Simulation summary

According to PBE+D3(BJ), Cd5Pb3Te8 (Cm) has an effective mass of electrons of 0.23 m0.
According to DFT-PBE, rocksalt gallium nitride (Fm-3m, No. 225) (-3% isotropic strain within the (001) plane) has a lowest optical-branch frequency at the BZ center (negative for an imaginary mode) of -173.3 cm⁻¹.